Relaxed structures from a DFT study of an N vacancy near the interface of HfO2 on GaN(0001)

They can include metastable forms and reference structures, such as a clean host or a free molecule. Learned potentials proposed many of the starting structures, and made any amorphous part.

A periodic cell (Ga75H4Hf36N74O73, charge -2, net moment 1 μB), relaxed in r2SCAN:
262
Lattice="11.4785 0 0 -0.4415 11.47 0 0.3635 -0.1144 23.3649" pbc="T T T"
N 1.88 6.926 0.007
N 6.721 0.418 0.079
N 8.953 2.606 0.067
N 5.794 3.385 0.066
N 2.587 3.948 0.115
N 10.975 4.735 0.103
N 4.904 6.392 0.131
N 10.301 7.907 0.122
N 0.573 1.647 0.15
N 7.02 8.64 0.22
N 4.167 9.336 0.212
N 8.03 5.654 0.278
N 9.334 10.925 0.31
N 3.696 0.985 0.384
Ga 4.377 4.577 0.717
Ga 2.783 10.597 0.748
Ga 8.492 0.842 0.777
Ga 10.732 2.933 0.815
Ga 7.562 3.799 0.779
Ga 1.272 5.257 0.772
Ga 9.867 6.139 0.843
Ga 0.683 8.536 0.832
Ga 8.853 9.07 0.775
Ga 5.409 1.633 0.883
Ga 2.256 2.189 0.905
Ga 3.487 7.592 0.894
Ga 5.842 10.069 0.859
Ga -0.314 11.405 0.918
Ga 6.635 6.866 0.96
N 8.457 0.739 2.748
N 4.439 4.566 2.719
N 1.342 5.242 2.729
N 2.702 10.653 2.742
N 0.043 -0.01 2.823
N 5.375 1.53 2.815
N 2.269 2.238 2.839
N 10.656 3 2.784
N 7.565 3.805 2.754
N 9.756 6.092 2.788
N 3.452 7.595 2.829
N 8.95 9.08 2.761
N 5.818 9.944 2.811
N 6.629 6.849 2.865
Ga 0.866 10.002 3.268
Ga 6.702 0.25 3.426
Ga 3.591 0.943 3.402
Ga 0.496 1.746 3.449
Ga 8.891 2.517 3.401
Ga 5.788 3.329 3.395
Ga 2.688 4.045 3.394
Ga 11.066 4.797 3.403
Ga 8.009 5.59 3.429
Ga 4.821 6.345 3.424
Ga 1.519 7.121 3.378
Ga 7.165 8.645 3.419
Ga 4.005 9.386 3.385
Ga 9.329 10.883 3.393
Ga 10.454 7.855 3.485
N 6.694 0.225 5.376
N 3.594 0.974 5.363
N 0.485 1.747 5.4
N 8.887 2.513 5.376
N 5.792 3.298 5.357
N 2.694 4.05 5.367
N 11.077 4.801 5.386
N 7.997 5.576 5.391
N 4.898 6.344 5.38
N 1.805 7.09 5.413
N 7.12 8.638 5.382
N 4.032 9.388 5.359
N 0.938 10.14 5.359
N 9.316 10.913 5.365
N 10.177 7.86 5.473
Ga 8.458 0.721 6.007
Ga 5.36 1.496 5.964
Ga 2.265 2.253 5.973
Ga 10.65 3.027 6.028
Ga 7.562 3.791 5.994
Ga 4.459 4.564 5.988
Ga 1.364 5.322 6.012
Ga 9.763 6.081 6.038
Ga 6.666 6.859 6.005
Ga 3.558 7.613 5.994
Ga 0.483 8.371 6.023
Ga 8.876 9.141 6.04
Ga 5.788 9.904 5.99
Ga 2.69 10.651 5.969
Ga 11.096 11.409 5.976
N 5.373 1.483 7.913
N 2.267 2.257 7.929
N 4.477 4.56 7.941
N 2.704 10.661 7.941
N 11.522 -0.029 7.954
N 8.455 0.712 7.972
N 10.658 3.032 8.016
N 7.573 3.786 7.956
N 1.366 5.313 7.998
N 9.761 6.078 8.013
N 6.665 6.862 7.981
N 3.571 7.615 7.978
N 0.475 8.371 8.008
N 8.873 9.153 8.012
N 5.789 9.901 7.953
Ga 3.605 0.983 8.525
Ga 5.794 3.263 8.533
Ga 2.716 4.033 8.55
Ga 6.68 0.203 8.583
Ga 0.52 1.734 8.592
Ga 8.879 2.491 8.586
Ga 7.987 5.58 8.599
Ga 4.893 6.345 8.598
Ga 1.807 7.108 8.609
Ga 7.109 8.654 8.642
Ga 4.029 9.4 8.593
Ga 0.928 10.171 8.564
Ga 9.343 10.921 8.65
Ga 11.083 4.829 8.655
Ga 10.181 7.869 8.651
N 6.689 0.192 10.538
N 3.629 0.995 10.455
N 5.804 3.246 10.463
N 2.756 4.024 10.493
N 0.921 10.187 10.51
N 0.553 1.752 10.577
N 8.879 2.47 10.565
N 7.964 5.574 10.556
N 4.868 6.345 10.573
N 1.786 7.104 10.608
N 10.169 7.867 10.627
N 7.1 8.671 10.602
N 4.019 9.408 10.558
N 9.364 10.928 10.624
N 11.093 4.845 10.678
Ga 2.36 2.253 11.128
Ga 10.661 3.014 11.082
Ga 7.536 3.768 11.068
Ga 4.518 4.518 11.13
Ga 0.454 8.437 11.129
Ga 2.694 10.708 11.085
Ga 8.426 0.66 11.187
Ga 5.379 1.483 11.151
Ga 1.461 5.266 11.15
Ga 6.654 6.886 11.15
Ga 3.554 7.648 11.195
Ga 11.568 -0.032 11.265
Ga 9.687 6.108 11.322
Ga 5.756 9.934 11.281
Ga 8.864 9.15 11.359
O 10.585 2.791 12.935
O 7.513 3.661 12.939
H 8.837 9.239 12.91
O 2.496 11.02 12.868
O 5.341 1.292 12.953
O 2.505 2.372 13.021
O 4.818 4.227 12.954
O 2.078 5.257 12.958
O 6.414 6.902 12.994
O 0.619 8.618 13.009
O 0.324 0.074 13.137
O 8.289 0.603 13.117
O 9.232 6.213 13.103
O 3.385 7.865 13.083
O 5.626 9.925 13.143
Hf 8.813 2.455 13.932
Hf 1.537 7.036 13.897
Hf 0.693 1.931 13.989
Hf 6.464 5.107 14.096
Hf 3.908 0.835 14.165
Hf 5.139 8.043 14.182
Hf 1.231 10.188 14.348
Hf 3.368 4.346 14.358
O 4.717 6.039 14.619
O 11.445 5.974 14.691
Hf 6.89 11.071 14.67
Hf 9.441 6.167 15.042
O 6.826 8.987 14.975
O 8.956 4.096 15.081
O 1.866 0.801 15.158
O 1.497 3.42 15.184
O 3.088 10.45 15.166
O 10.462 1.826 15.358
O 2.427 5.907 15.441
O 5.565 0.41 15.53
O 3.971 2.542 15.46
O 1.478 8.268 15.483
O 7.762 1.697 15.55
O 7.444 6.323 15.595
O 6.04 4.093 15.768
O 11.327 10.139 15.804
O 8.56 10.701 15.861
O 4.311 8.391 16.11
O 9.694 7.926 16.238
Hf 0.706 4.936 16.346
Hf 10.719 0.172 16.671
Hf 5.993 2.232 16.711
Hf 7.831 8.82 16.665
Hf 4.211 10.414 16.846
Hf 9.369 3.132 16.94
O 10.019 5.237 16.891
Hf 2.994 7.155 16.993
Hf 2.493 2.208 17.06
O 6.259 10.199 17.099
Hf -0.011 8.59 17.218
O 4.652 5.84 17.288
O 2.415 4.347 17.399
Hf 6.672 5.465 17.441
O 11.437 3.489 17.513
O 0.713 6.591 17.537
O 0.852 1.125 17.561
O 7.529 3.462 17.605
O 3.573 0.532 17.666
O 6.873 7.513 17.921
O 2.04 8.921 17.86
O 9.788 1.421 18.032
O 4.439 2.861 18.098
O 10.62 10.213 18.19
O 6.102 0.917 18.336
O 8.183 9.577 18.666
Hf 3.819 4.759 18.815
O 8.432 5.841 18.824
O 4.442 9.805 18.811
Hf 10.415 5.705 18.883
O 3.125 6.773 19.03
O 10.418 7.722 19.096
Hf 11.543 2.259 19.182
Hf 6.369 10.575 19.166
O 2.174 2.577 19.283
O 5.866 4.885 19.261
Hf 4.289 1.191 19.615
O 10.104 3.754 19.576
Hf 7.902 7.614 19.741
Hf 2.842 8.983 19.711
Hf 9.634 10.485 19.946
O 2.366 10.83 20.241
O 11.296 0.617 20.328
O 8.328 0.169 20.421
O 1.479 5.064 20.539
O 6.434 8.939 20.465
O 5.686 0.072 20.73
O 5.561 2.524 20.676
O 1.335 7.894 20.759
O 3.943 4.706 20.978
O 9.046 8.755 21.023
O 10.141 5.926 21.054
O 3.993 7.966 21.112
Hf 6.166 4.427 21.18
O 6.902 6.471 21.189
O 11.198 9.897 21.161
O 0.221 2.897 21.253
O 7.953 3.436 21.251
O 3.006 1.538 21.361
Hf 2.64 6.462 21.352
Hf 10.864 7.892 21.377
Hf 7.075 1.341 21.498
Hf 2.171 3.366 21.483
Hf 1.461 0.022 21.561
Hf 10.009 3.939 21.651
Hf 5.761 8.037 22.103
H 4.009 0.972 22.732
H 8.278 5.778 22.654
H 9.762 10.784 22.661
N 1.403 10.288 23.263

A periodic cell (Ga75H4Hf36N74O73, charge -1), relaxed in r2SCAN:
262
Lattice="11.4785 0 0 -0.4415 11.47 0 0.3635 -0.1144 23.3649" pbc="T T T"
N 6.712 0.387 0.085
N 8.954 2.571 0.069
N 5.801 3.31 0.077
N 2.595 3.875 0.094
N 10.979 4.698 0.135
N 4.96 6.309 0.064
N 10.312 7.871 0.139
N 0.987 10.189 0.094
N 0.558 1.521 0.185
N 7.01 8.61 0.2
N 4.162 9.297 0.189
N 8.055 5.618 0.285
N 9.317 10.898 0.337
N 3.667 0.889 0.406
Ga 4.387 4.514 0.697
Ga 1.295 5.194 0.725
Ga 8.474 0.819 0.787
Ga 10.739 2.875 0.815
Ga 7.563 3.768 0.781
Ga 3.573 7.521 0.808
Ga 0.737 8.267 0.761
Ga 8.828 9.053 0.754
Ga 5.829 10.04 0.838
Ga 2.76 10.505 0.81
Ga 5.383 1.571 0.892
Ga 2.244 2.131 0.89
Ga 9.882 6.117 0.867
Ga 6.65 6.833 0.934
Ga -0.339 11.311 1
N 4.44 4.545 2.697
N 1.354 5.294 2.696
N 8.827 9.152 2.741
N 8.426 0.773 2.757
N 5.331 1.509 2.822
N 2.245 2.233 2.829
N 10.66 3.015 2.784
N 7.576 3.831 2.757
N 9.83 6.203 2.82
N 6.662 6.842 2.844
N 3.602 7.579 2.751
N 5.775 9.964 2.795
N 2.584 10.57 2.801
N 11.049 11.424 2.89
Ga 1.701 7.201 3.099
Ga 6.676 0.255 3.432
Ga 3.538 0.909 3.411
Ga 8.888 2.54 3.41
Ga 5.786 3.316 3.386
Ga 2.684 4.05 3.376
Ga 11.086 4.829 3.396
Ga 8.052 5.622 3.43
Ga 4.878 6.307 3.409
Ga 7.092 8.656 3.414
Ga 3.996 9.381 3.385
Ga 9.261 10.923 3.421
Ga 0.48 1.742 3.46
Ga 10.304 8.079 3.498
Ga 0.744 9.981 3.523
N 1.754 7.144 5.244
N 5.783 3.304 5.346
N 2.679 4.066 5.344
N 6.674 0.232 5.378
N 3.571 0.983 5.364
N 0.467 1.762 5.407
N 8.877 2.527 5.379
N 11.065 4.82 5.369
N 7.987 5.59 5.385
N 4.881 6.348 5.362
N 7.095 8.647 5.377
N 4.012 9.399 5.353
N 9.289 10.928 5.385
N 10.151 7.88 5.468
N 0.915 10.178 5.476
Ga 1.355 5.368 5.948
Ga 3.518 7.619 5.942
Ga 11.495 -0.022 6.028
Ga 8.431 0.741 6.022
Ga 5.342 1.507 5.962
Ga 2.247 2.272 5.974
Ga 10.64 3.05 6.03
Ga 7.55 3.804 5.99
Ga 4.448 4.569 5.976
Ga 9.749 6.097 6.031
Ga 6.648 6.868 6.005
Ga 0.46 8.375 6.03
Ga 5.768 9.912 5.998
Ga 2.692 10.67 6.003
Ga 8.843 9.158 6.06
N 5.359 1.496 7.909
N 2.254 2.272 7.927
N 7.561 3.8 7.949
N 4.465 4.57 7.926
N 1.359 5.343 7.948
N 3.545 7.623 7.935
N 11.502 -0.009 7.983
N 8.439 0.729 7.981
N 10.648 3.051 8.012
N 9.749 6.094 8.002
N 6.651 6.874 7.974
N 0.463 8.377 8.003
N 8.858 9.166 8.019
N 5.774 9.911 7.954
N 2.696 10.678 7.96
Ga 3.594 1.003 8.535
Ga 5.783 3.276 8.528
Ga 2.7 4.056 8.53
Ga 6.663 0.216 8.586
Ga 0.509 1.756 8.605
Ga 8.869 2.51 8.588
Ga 11.08 4.85 8.637
Ga 7.975 5.592 8.594
Ga 4.874 6.359 8.579
Ga 1.796 7.119 8.609
Ga 7.094 8.664 8.646
Ga 4.015 9.402 8.588
Ga 0.915 10.183 8.567
Ga 10.168 7.881 8.655
Ga 9.322 10.935 8.666
N 6.678 0.204 10.537
N 3.621 1.012 10.462
N 5.797 3.259 10.458
N 2.744 4.042 10.476
N 7.957 5.587 10.549
N 0.913 10.199 10.511
N 0.547 1.767 10.584
N 8.874 2.486 10.565
N 4.857 6.36 10.556
N 1.78 7.118 10.602
N 10.162 7.881 10.625
N 7.091 8.682 10.601
N 4.009 9.416 10.552
N 9.355 10.938 10.632
N 11.089 4.859 10.661
Ga 2.352 2.273 11.129
Ga 10.655 3.031 11.083
Ga 7.528 3.783 11.066
Ga 4.508 4.533 11.116
Ga 1.452 5.28 11.144
Ga 6.645 6.896 11.143
Ga 0.446 8.45 11.131
Ga 2.686 10.72 11.082
Ga 8.418 0.675 11.183
Ga 5.374 1.498 11.154
Ga 3.548 7.658 11.195
Ga 11.561 -0.019 11.271
Ga 9.682 6.119 11.312
Ga 5.747 9.945 11.276
Ga 8.854 9.16 11.363
O 10.591 2.799 12.938
O 7.511 3.673 12.938
O 4.808 4.235 12.941
H 8.828 9.243 12.915
O 2.499 11.03 12.869
O 5.356 1.298 12.956
O 2.5 2.396 13.023
O 2.067 5.267 12.951
O 6.412 6.91 12.989
O 0.621 8.63 13.01
O 0.326 0.082 13.145
O 8.299 0.615 13.107
O 9.245 6.219 13.094
O 3.39 7.872 13.083
O 5.626 9.932 13.14
Hf 8.815 2.473 13.924
Hf 1.54 7.049 13.894
Hf 0.695 1.936 13.994
Hf 6.453 5.114 14.094
Hf 3.922 0.834 14.165
Hf 5.15 8.054 14.178
Hf 3.355 4.347 14.338
Hf 1.238 10.198 14.351
O 4.712 6.039 14.616
Hf 6.899 11.088 14.65
O 11.452 5.988 14.694
Hf 9.446 6.181 15.033
O 6.837 9.008 14.976
O 8.979 4.099 15.081
O 1.884 0.812 15.16
O 1.483 3.422 15.2
O 3.096 10.454 15.169
O 10.475 1.843 15.385
O 3.983 2.547 15.441
O 2.43 5.914 15.437
O 5.576 0.404 15.537
O 7.766 1.692 15.528
O 1.482 8.277 15.484
O 7.45 6.323 15.576
O 6.065 4.094 15.776
O -0.13 10.158 15.826
O 8.574 10.729 15.868
O 4.331 8.398 16.111
O 9.711 7.947 16.233
Hf 0.716 4.957 16.345
Hf 10.732 0.181 16.692
Hf 6.031 2.23 16.703
Hf 7.854 8.855 16.66
Hf 9.405 3.147 16.936
O 10.02 5.259 16.88
Hf 4.221 10.412 16.852
Hf 2.534 2.208 17.04
Hf 3.013 7.159 16.983
O 6.267 10.194 17.125
Hf 0.003 8.593 17.217
O 4.689 5.857 17.285
O 2.441 4.334 17.375
Hf 6.719 5.461 17.434
O 0.735 6.604 17.541
O 0.861 1.194 17.555
O 7.565 3.449 17.596
O 11.428 3.595 17.627
O 3.577 0.526 17.689
O 2.078 8.93 17.849
O 6.937 7.508 17.907
O 9.829 1.436 18.064
O 4.468 2.852 18.075
O 10.662 10.216 18.222
O 6.125 0.932 18.347
O 8.222 9.606 18.666
Hf 3.861 4.739 18.769
O 8.464 5.794 18.829
O 4.452 9.854 18.837
Hf 10.458 5.633 18.899
O 3.124 6.753 19.019
O 10.387 7.67 19.115
Hf 11.571 2.26 19.214
Hf 6.399 10.593 19.175
O 2.234 2.594 19.305
O 5.896 4.874 19.255
Hf 4.314 1.19 19.621
O 10.1 3.71 19.651
Hf 7.976 7.599 19.701
Hf 2.865 8.994 19.707
Hf 9.65 10.505 19.973
O 2.342 10.77 20.345
O 8.356 0.192 20.448
O 11.391 0.595 20.353
O 6.471 8.933 20.432
O 1.412 5.049 20.487
O 5.706 0.085 20.743
O 5.548 2.539 20.686
O 1.317 7.907 20.728
O 3.92 4.708 20.933
O 9.057 8.764 21.026
O 10.138 5.907 21.083
O 4.008 7.944 21.084
Hf 6.175 4.452 21.177
Hf 2.619 6.436 21.231
O 6.943 6.475 21.152
O 11.177 9.892 21.249
O 0.261 2.882 21.304
O 7.941 3.453 21.28
O 2.984 1.487 21.388
Hf 2.215 3.343 21.414
Hf 10.857 7.872 21.363
Hf 7.075 1.365 21.524
Hf 1.444 -0.039 21.665
Hf 10.019 3.923 21.688
Hf 5.794 8.017 22.036
H 8.332 5.751 22.66
H 9.781 10.784 22.691
H 3.999 0.855 22.75
N 2.312 6.724 23.284

A periodic cell (Ga75H4Hf36N74O73, charge -4, net moment 1 μB), relaxed in r2SCAN:
262
Lattice="11.4785 0 0 -0.4415 11.47 0 0.3635 -0.1144 23.3649" pbc="T T T"
N 10.228 7.846 0.043
N 6.734 0.401 0.081
N 8.965 2.573 0.061
N 5.795 3.346 0.051
N 2.588 3.905 0.124
N 10.98 4.7 0.09
N 4.93 6.358 0.088
N 0.573 1.57 0.179
N 8.018 5.61 0.25
N 7.016 8.617 0.21
N 4.178 9.325 0.182
N 9.354 10.89 0.335
N 3.703 0.961 0.376
Ga 4.382 4.551 0.705
Ga 8.508 0.811 0.783
Ga 10.747 2.894 0.818
Ga 7.56 3.764 0.771
Ga 1.279 5.237 0.777
Ga 9.85 6.096 0.827
Ga 0.668 8.342 0.799
Ga 8.847 9.036 0.761
Ga 2.793 10.573 0.764
Ga 5.414 1.605 0.89
Ga 2.26 2.157 0.917
Ga 3.501 7.565 0.862
Ga 5.846 10.052 0.856
Ga 6.639 6.838 0.952
Ga -0.283 11.324 0.982
N 7.554 3.766 2.744
N 4.432 4.566 2.705
N 1.325 5.354 2.711
N 2.81 10.745 2.736
N 8.501 0.716 2.756
N 5.412 1.544 2.817
N 2.27 2.266 2.847
N 10.686 2.959 2.784
N 9.685 5.986 2.758
N 3.509 7.622 2.776
N 8.945 9.056 2.751
N 5.849 9.949 2.804
N 6.63 6.834 2.856
N -0.304 11.321 2.887
Ga 1.381 7.533 3.245
Ga 6.727 0.249 3.426
Ga 3.629 1.004 3.416
Ga 8.906 2.508 3.4
Ga 5.779 3.337 3.397
Ga 2.646 4.119 3.375
Ga 11.088 4.805 3.383
Ga 7.971 5.545 3.43
Ga 4.804 6.356 3.406
Ga 10.364 7.749 3.414
Ga 7.162 8.632 3.414
Ga 4.026 9.397 3.371
Ga 9.367 10.844 3.413
Ga 0.518 1.689 3.456
Ga 1.107 9.983 3.48
N 6.689 0.241 5.378
N 3.592 1.011 5.38
N 0.479 1.766 5.406
N 8.877 2.524 5.375
N 5.778 3.322 5.362
N 2.675 4.079 5.351
N 11.061 4.819 5.368
N 7.976 5.582 5.393
N 4.878 6.361 5.369
N 1.77 7.135 5.4
N 10.153 7.874 5.447
N 7.109 8.646 5.38
N 4.025 9.418 5.354
N 9.315 10.92 5.381
N 0.936 10.215 5.499
Ga 11.519 -0.019 6.031
Ga 8.454 0.731 6.01
Ga 5.359 1.521 5.973
Ga 2.255 2.292 5.983
Ga 10.645 3.052 6.018
Ga 7.549 3.801 6.003
Ga 4.432 4.587 5.989
Ga 1.349 5.374 5.979
Ga 9.75 6.1 6.028
Ga 6.644 6.867 6.003
Ga 3.52 7.636 5.964
Ga 0.462 8.397 6.017
Ga 8.868 9.143 6.048
Ga 5.78 9.916 5.987
Ga 2.707 10.689 6.017
N 5.364 1.509 7.922
N 2.253 2.293 7.947
N 4.445 4.58 7.947
N 11.5 -0.002 7.995
N 8.445 0.727 7.974
N 10.643 3.047 8
N 7.553 3.801 7.966
N 1.343 5.336 7.978
N 9.745 6.096 8.002
N 6.651 6.876 7.982
N 3.567 7.639 7.957
N 0.449 8.391 8.012
N 8.864 9.167 8.022
N 5.783 9.922 7.95
N 2.704 10.688 7.977
Ga 3.591 1.014 8.537
Ga 5.765 3.295 8.548
Ga 6.669 0.225 8.581
Ga 0.504 1.762 8.607
Ga 8.872 2.508 8.583
Ga 2.678 4.082 8.598
Ga 7.981 5.599 8.603
Ga 4.872 6.363 8.597
Ga 1.798 7.126 8.59
Ga 7.099 8.67 8.637
Ga 4.026 9.412 8.594
Ga 0.912 10.182 8.572
Ga 11.071 4.846 8.652
Ga 10.172 7.877 8.669
Ga 9.327 10.934 8.669
N 6.677 0.222 10.534
N 3.611 1.019 10.461
N 5.763 3.284 10.48
N 0.904 10.189 10.52
N 0.534 1.76 10.585
N 8.863 2.479 10.559
N 2.693 4.09 10.552
N 11.042 4.838 10.646
N 7.956 5.593 10.56
N 4.86 6.364 10.572
N 1.812 7.146 10.561
N 7.092 8.694 10.595
N 4.024 9.438 10.556
N 9.351 10.938 10.642
N 10.156 7.871 10.651
Ga 5.361 1.511 11.147
Ga 2.337 2.29 11.12
Ga 10.646 3.026 11.083
Ga 7.516 3.784 11.05
Ga 6.644 6.905 11.129
Ga 2.675 10.721 11.074
Ga 8.415 0.679 11.183
Ga 4.468 4.559 11.2
Ga 3.554 7.674 11.18
Ga 0.461 8.415 11.158
Ga 11.565 -0.027 11.281
Ga 1.374 5.367 11.313
Ga 5.754 9.962 11.27
Ga 9.692 6.105 11.366
Ga 8.856 9.158 11.363
O 5.344 1.311 12.948
O 10.608 2.798 12.947
O 7.56 3.652 12.914
H 8.815 9.239 12.917
O 2.517 10.965 12.873
O 2.509 2.255 12.998
O 4.944 4.291 13.004
O 6.414 6.947 12.975
O 0.657 8.633 13.022
O 8.299 0.622 13.115
O 2.403 5.213 13.063
O 9.111 6.156 13.146
O 3.399 7.885 13.072
O 5.656 9.973 13.134
O 0.329 0.071 13.155
Hf 1.552 6.939 13.825
Hf 8.839 2.461 13.933
Hf 0.744 1.938 13.986
Hf 3.901 0.817 14.133
Hf 6.622 5.168 14.059
Hf 5.131 8.085 14.167
Hf 1.244 10.139 14.352
Hf 3.615 4.441 14.534
O 11.455 5.903 14.694
O 4.831 6.135 14.679
Hf 6.905 11.08 14.653
O 6.833 8.998 14.964
O 8.871 4.112 15.083
Hf 9.479 6.164 15.073
O 1.875 0.79 15.178
O 1.556 3.394 15.209
O 3.104 10.441 15.172
O 10.454 1.855 15.381
O 5.586 0.399 15.505
O 4.018 2.487 15.487
O 2.445 5.921 15.487
O 1.45 8.234 15.479
O 7.77 1.702 15.557
O 7.482 6.353 15.642
O 5.969 4.114 15.678
O 11.326 10.137 15.805
O 8.57 10.695 15.855
O 4.327 8.422 16.123
O 9.701 7.926 16.235
Hf 0.733 4.905 16.348
Hf 10.719 0.171 16.662
Hf 5.968 2.239 16.671
Hf 7.822 8.809 16.654
Hf 4.24 10.445 16.842
Hf 9.347 3.113 16.943
O 10.014 5.193 16.88
Hf 2.493 2.177 17.029
Hf 2.989 7.213 16.971
O 6.279 10.191 17.105
Hf -0.009 8.586 17.201
O 4.602 5.803 17.267
O 2.416 4.29 17.401
Hf 6.62 5.474 17.428
O 11.432 3.482 17.532
O 0.844 1.115 17.565
O 7.482 3.485 17.559
O 0.678 6.568 17.554
O 3.565 0.518 17.665
O 6.85 7.516 17.924
O 2.009 8.935 17.864
O 9.784 1.409 18.041
O 4.458 2.876 18.093
O 10.624 10.212 18.194
O 6.07 0.896 18.291
O 8.186 9.583 18.657
Hf 3.756 4.763 18.837
O 8.425 5.824 18.812
O 4.44 9.807 18.804
Hf 10.41 5.676 18.868
O 3.16 6.819 19.001
O 10.349 7.696 19.095
Hf 11.577 2.251 19.188
Hf 6.368 10.579 19.171
O 2.238 2.484 19.27
O 5.834 4.921 19.26
Hf 4.281 1.225 19.587
O 10.105 3.719 19.584
Hf 7.919 7.62 19.709
Hf 2.841 9 19.703
Hf 9.632 10.505 19.942
O 1.672 4.984 20.309
O 2.348 10.817 20.281
O 8.322 0.183 20.413
O 11.296 0.636 20.369
O 6.435 8.937 20.454
O 5.573 2.538 20.647
O 5.686 0.091 20.716
O 1.313 7.867 20.704
O 3.996 4.701 21.024
O 10.22 5.882 21.033
O 9.035 8.782 21.009
O 3.991 7.968 21.102
O 0.288 2.941 21.25
O 7.959 3.429 21.25
Hf 6.173 4.453 21.168
O 6.942 6.476 21.168
O 11.197 9.901 21.164
Hf 2.649 6.467 21.281
Hf 10.842 7.888 21.341
O 3.011 1.524 21.385
Hf 7.066 1.358 21.503
Hf 2.245 3.358 21.481
Hf 1.454 -0.006 21.623
Hf 10.026 3.913 21.659
Hf 5.773 8.027 22.095
H 8.254 5.742 22.629
H 4.022 0.966 22.727
H 9.818 10.76 22.688
N 2.295 6.721 23.284
N 1.399 10.199 23.318
